DFT results

According to ωB97M-V/C-PCM//B3LYP-D4 with no outer waters and a literature proton hydration energy, the aqueous equilibrium [Ge(OH)3(H2O)2]⁺ ⇌ [Ge(OH)4] + H2O + H⁺ (remark: the same calculation in ωB97M-V/SMD missed its lab check) has a pKa value at 25 °C of -14.4. At the ωB97M-V/C-PCM//B3LYP-D4 with no outer waters and a literature proton hydration energy level, the aqueous equilibrium [Mn(C3H4N2)(H2O)5]²⁺ ⇌ [Mn(C3H4N2)(OH)(H2O)4]⁺ + H⁺ (ligand, in any protonation state: imidazole) (remark: the same calculation in ωB97M-V/SMD missed its lab check) shows a pKa value at 25 °C of 9.4.